Calculated properties

ZrHf₂S₄Se₂ (Cm, No. 8) was studied in DFT (LDA), where its mixing enthalpy with respect to P31m Hf₃S₄Se₂ and P31m Zr₃S₄Se₂ equals 0.300 meV per atom.